According to DFT (r2SCAN), Al-site Sn (Sn<sub>Al</sub>) in ordered In<sub>0.25</sub>Al<sub>0.75</sub>As (P-43m, #215) (an ordered alloy) (remark: this charge state isn't settled) has a shortest Sn–As bond length, q = 0 of 2.70 angstrom and an off-centre displacement of the Sn atom at charge 0 of 0.02 angstrom.